{"formula": "amorphous InGaZnO4", "case": "O atom (bonded to 1 In, 1 Ga and 1 Zn; to 1 In, 2 Ga and 1 Zn without the defect; 2.71 Å from the defect) at an O vacancy holding two H (charge +2; as one H on metal and a hydroxyl; the missing O was bonded to 1 In, 1 Ga and 1 Zn; nearest metals Zn at 1.9 Å, Ga at 2.0 Å, In at 2.5 Å, Ga at 2.7 Å and Ga at 3.1 Å)", "xc": "DFT-r2SCAN", "remark": "such values missed their lab check; a learned potential made the glass; the sign means little, as η is near 1", "quadrupole coupling C_Q of ¹⁷O [MHz]": -3.45, "field-gradient asymmetry η": 0.95}